DFT results

r2SCAN molecular dynamics gives the recoil ejection of Cl from the surface of Cl-modified Mo(100) (20.2 Cl nm⁻² added to the bare surface) (Cl bonded to 1 surface Mo atom and 2.27 Å lower than the highest atom, initial velocity along the outward normal, 0.79 nm² supercell, T = 0 K) (remark: this method missed its lab check on differences between elements' cohesive energies; it probably has to squeeze past another atom) a recoil energy at the ejection threshold of 5.29 eV and a threshold recoil energy normalized to the frozen-atom removal energy of 1.43. r2SCAN molecular dynamics gives the recoil ejection of InCl from the surface of reconstructed OH-terminated amorphous InGaZnO4 surface with 0.9 HCl/nm² added (whole InCl group kicked along the outward surface normal, 5 In–O bonds to the surface, group's In atom 1.94 Å below the topmost atom, 1.16 nm² cell, 0 K) (remark: not checked against measurements; may be off, as the trajectory didn't conserve energy well; it passes close to another atom; a learned potential made the glass; the threshold for a recoil of one of its atoms alone could be quite different) a threshold recoil energy at which the In leaves as InCl(OH)2 of 9.61 eV.